Simulation summary

The step along [01-1] (that of faces tilted towards (111)) on the (211) surface of W [Im-3m] (unreconstructed, one layer high, from the vicinal (433) surface with terraces 6.4 Å wide) was studied in RPBE on rescaled PBEsol geometries (remark: the same calculation in r2SCAN+rVV10 missed its lab check; not converged with the slab's thickness or the k-mesh; depends on the convention for the terraces' area, here their perpendicular projection), where its step energy per repeat unit along the edge equals 340 meV and its step line energy equals 75.2 meV/Å.

A vacancy–Ga defect pair (V_{O}–Ga_{Zr}) in baddeleyite (zirconium(IV) oxide) (charge +2, spin 1/2, on the O site with 3 Zr at a mean 2.09 Å, about C1 symmetry, nucleus: O with 3 Zr at 2.02 to 2.26 Å, 2.54 Å from the atom with the most spin) was studied in r2SCAN on HSE06 geometries (remark: in a test radical the isotropic part was over 25% off the all-electron value), where its ¹⁷O hyperfine coupling (Axx + Ayy + Azz)/3 equals -22.5 MHz and its uniaxial hyperfine constant b of the oxygen-17 nucleus (A∥ = a + 2b) equals -16.1 MHz.

An O atom (bonded to 1 In and 2 Ga; 3.67 Å from the defect) at an O vacancy (charge 0; the missing O was bonded to 2 In and 2 Ga; nearest metals In at 1.9 Å, Ga at 1.9 Å, Ga at 2.4 Å, In at 2.4 Å and In at 3.6 Å) in amorphous In-Ga-Zn oxide (In:Ga:Zn = 2:3:1) was studied in DFT (r2SCAN) (remark: such values missed their lab check; a learned potential made the glass), where its C_Q (e²qQ/h) of ¹⁷O equals 5.59 MHz and its asymmetry ηQ of the quadrupole coupling tensor equals 0.36.

Within DD-PBE0 on HSE06 geometries, Mg on Ti's site next to a vacancy of O in rutile TiO2 [P42/mnm] (charge -1, spin 1/2, about C1 symmetry, nucleus: Ti with 6 O at 1.97 to 2.05 Å, with the most spin) (remark: hardly checked against measurements for such a metal; the orbital term is left out, and may be large) is found to have a dipolar hyperfine constant T for ⁴⁷Ti (A∥ = a_iso + 2T) of 11.1 MHz.